a Ga dangling bond (backed by two As and one O) with added OH near the interface of Al2O3 on Ga-terminated GaAs(001), 0.7 Å into the GaAs from interface 1, the upper cation-terminated (001) face of GaAs against Al2O3
functional: DFT-HSE06
remark: one site in one model; the site was built around H, so may be tight; a lower structure may be missing; the passivant also bonds to other atoms; its depth differs with its charge; not checked against measurements
free-radical OH binding energy (positive for binding), total charge 0 unchanged: 4.72 eV
binding energy (positive if bound) relative to a free OH radical, Fermi level at the VBM of GaAs: 3.57 eV
binding energy (positive if bound) relative to a free OH radical, Fermi level at mid-gap of GaAs: 4.19 eV
energy released on binding a free OH radical, E_F at the CBM of GaAs: 4.58 eV

C dangling bond (backed by three Si, a C adatom over a second-layer C) with added OH near the interface of SiO2 on the polar faces of 4H-SiC, depth 0.4 Å from interface 1 into amorphous SiO2, 4H-SiC Si face (0001)
functional: HISS
remark: one site in one model; the site was built around H, so may be tight; a lower structure may be missing; the defect moves or rebonds away from this site; its depth differs with its charge; not checked against measurements
free-radical OH binding energy (positive for binding), total charge +1 unchanged: 2.23 eV
binding energy (positive if bound) relative to a free OH radical (Fermi level at the VBM of 4H-SiC): 3.50 eV